r2SCAN+rVV10 predicts that the reaction O-H* + SiH3Me → O-SiH2Me* + H2 (first ligand exchange) on amorphous SiO<sub>2</sub> with a surface OH density of 4.1 nm⁻² (1.45 nm² surface cell) (remark: one patch of a glass that a learned potential made; charges from the smooth valence density) has a QTAIM charge on the reacting Si atom at the transition state of 2.77 e.
r2SCAN+rVV10 predicts that the etch step (*N)2(*NH)SiCl + HF(g) → (*N)2(*NH)SiF + HCl(g) (HF replacing Cl) on (0001)-oriented β-Si<sub>3</sub>N<sub>4</sub> capped with Cl and NH at respective areal densities of 6.0 and 6.0 per nm² (1.50 nm² supercell) (remark: charges from the smooth valence density) has a q<sub>Bader</sub>(reacting Si) at the TS of 2.96 e, a q<sub>Bader</sub>(reacting Cl) at the TS of -0.65 e, a q<sub>Bader</sub>(reacting F) at the TS of -0.81 e and a q<sub>Bader</sub>(reacting H) at the TS of 0.70 e.